Computed values

Within LDA, Cd2ZnSeTe2 (Cmc21) (remark: doubtful: it includes the strain energy of another functional's geometry) is found to have an E_f of -0.41 eV/atom.